Computed values

r2SCAN with HSE06 band edges gives a Mg vacancy in Mg₂Ti₃O₈ (space group No. 186) (on the 2b lattice site, (x, y, z) = (1/3, 2/3, 0)) a transition level above valence band (+4/+3) of 0.87 eV, a transition level below conduction band (+4/+3) of 3.52 eV, a transition level above valence band (+3/+2) of 1.31 eV, a transition level below conduction band (+3/+2) of 3.08 eV, a transition level above valence band (+2/-2) of 1.47 eV and a transition level below conduction band (+2/-2) of 2.92 eV.
DFT-r2SCAN predicts that the YSi(210) surface (space group No. 62) (terminated by Si over Y) has a surface energy of 1.17 J/m².
DFT-HSE06 gives O on As's site in Ga7AlAs8 (space group F-43m) (site 16e at 0.38 0.38 0.38) a transition level above valence band (+1/0) of 0.77 eV, a transition level below conduction band (+1/0) of 0.69 eV, a transition level above valence band (0/-1) of 0.90 eV and a transition level below conduction band (0/-1) of 0.56 eV.
DFT-r2SCAN predicts that the double perovskite Ba₂MgUO₆(111) surface (terminated by a half-occupied layer of Mg over BaO₃) has an outer atoms move out from slab middle (Mg) of -0.52 Å.
DFT-r2SCAN predicts that the (100) surface of Ba3Sc2O5F2 (space group I4/mmm) (ending in Ba3Sc2O5F2 over Ba3Sc2O5F2, from the bulk band edges) has an electron affinity of -0.25 eV.
DFT-r2SCAN gives the (10-1) surface of ZrNbCo2 (space group P21/m) (ending in Co over Zr) a surface energy of 2.25 J/m².
r2SCAN+U gives the columbite CoNb₂O₆(110) surface (terminated by O over O and CoNb, from the bulk band edges) an ionization energy of 6.60 eV.
r2SCAN on a learned potential's paths gives V_Ga migration in Ga₇BN₈ (space group No. 8) (ion charge: 3, path: the easiest) a migration barrier of 1.78 eV.
DFT-r2SCAN gives Mo replacing W next to O replacing Se in 2H-WSe₂ (space group No. 194) a binding energy (positive if they attract) (Mo_W(0) + O_Se(0) → Mo_W–O_Se(0)) of -0.06 eV.
r2SCAN+rVV10 gives the (010) surface of BaSrZn3 (space group Cmcm) (ending in Ba over Zn) an outer atoms move out from slab middle (Ba) of 0.05 Å.
DFT-r2SCAN predicts that a random alloy of ZrₓCe₁₋ₓO₂ (x = 0.625) (space group No. 137) has a mixing energy of 54.8 meV/atom, an interaction parameter of 0.702 eV per shared site, a density of 6.47 g/cm³ and a volume above Vegard's law of -2.4 %.
r2SCAN with HSE06 band edges gives a Na vacancy in Na₂BeSiO₄ (space group No. 14) (4e Wyckoff site, (x, y, z) = (0.26, 0.68, 0.14)) (remark: further charges may be stable) an emission width at 300 K (electron capture at charge 0) of 0.84 eV.